Calculated properties

According to HSE, a neutral Ti interstitial in P2S6Ti [Fdd2] (36-atom cell) (remark: doubtful) has a computed largest energy gap near the Fermi level of 0.820 eV. At the r²SCAN level, AlCo6Fe4Ga [I4/mmm] shows a density of states N(E) averaged over approximately EF ± 0.4 eV of 0.290 states/eV per atom, a DOS spin polarization near EF of 5.10 % and a largest local magnetic moment (spin contribution) of 3.007 μB.